NiSO (P4/nmm) | PBEsol+DMFT | calculated band gap 0.00 eV
SbAsO$_{3}$ (P2$_{1}$/c), nanosheet, 1 ML | HISS | calculated smallest direct gap 5.856 eV
Ti$_{9}$AlGa$_{5}$ (Cm) | DFT (PBEsol) | volume 15.6 Å³ per atom
Co$_{5}$Cu (P$\bar{6}$m2), (11$\bar{2}$0) surface plane, film thickness 7.4 Å | DFT (PBEsol) | density of states within about 0.2 eV of the Fermi level 0.959 states/eV per atom | spin polarisation near the Fermi level -62.98 % | largest spin moment on one atom 1.910 μB